DFT results

Compound; Space group; Case; Functional; Remark; Result
gas-phase reaction TiCl3 → TiCl2 + Cl; -; -; a collision-limit estimate on ωB97M-V//PBE0-D3(BJ); not checked against measurements; "log10 of an upper bound on the high-pressure rate constant in s⁻¹ (200 °C) -30.2; log10 of an upper bound on the high-pressure rate constant in s⁻¹ (300 °C) -22.0; log10 of an upper bound on the high-pressure rate constant in s⁻¹ (400 °C) -16.2"
Si₃N₄ with an amorphous structure; -; one He atom; rev-vdW-DF2 on r²SCAN+rVV10 geometries; "not checked against measurements; a learned potential made the glass"; "barrier to permeation (highest point of the easiest path through the glass, relative to the free gas, median over 5 cells) 2.25 eV; barrier to diffusion (highest point of the easiest path through the glass, relative to the lowest site, median over 5 cells) 2.11 eV"
bare W(110) slab; -; "reaction HfCl4 → HfCl3* + Cl* at a full inhibitor layer of trimethylamine (bound by NMe3 → C3H8N* + ½ H2; 3.4 per nm²), less one molecule per cell,, in-plane cell area 1.48 nm²"; optB88-vdW//r²SCAN+rVV10; "not checked against measurements; the inhibitors move aside, over an unknown barrier"; "transition-state energy (relative to the separated reactants) -1.49 eV; shift of the transition-state energy by the inhibitor (inhibited less uninhibited surface, each at its best site) 0.95 eV; reaction energy (from the separated reactants to the adsorbed products) -1.47 eV"
cubic MgAg₂In; Fm-3m; -; TASK; "not checked against measurements; the lattice has imaginary phonons at 295 K in one or more functionals"; "ballistic conductance per area (across the (001) plane) 0.618 ×10¹⁵ S/m²; ballistic conductance per area (across the (110) plane) 0.607 ×10¹⁵ S/m²; ballistic conductance per area (across the (111) plane) 0.629 ×10¹⁵ S/m²; ballistic conductance per area (mean over all planes) 0.617 ×10¹⁵ S/m²"